Computed values

[r2SCAN] initially clean TiN(100) surface with Cl added to a coverage of 16.8 × 10¹⁴ cm⁻², recoil ejection of TiCl3 from the surface, surface-normal impulse toward the vacuum on all of TiCl₃, linked to the slab by 3 Ti–Cl bonds, its Ti located 1.69 Å below the uppermost atom, 0.71 nm² cell at 0 K: mean Ti–Cl anchoring bond length, pre-kick = 2.57 Å, mean Ti-Cl bond length within the group before the kick = 2.19 Å, total Bader charge of the group before recoil = 0.60 e, q_Bader of the kicked Ti (before the kick) = 1.98 e, mean Bader charge ⟨q_Cl⟩ of its bonding partners before the recoil = -0.59 e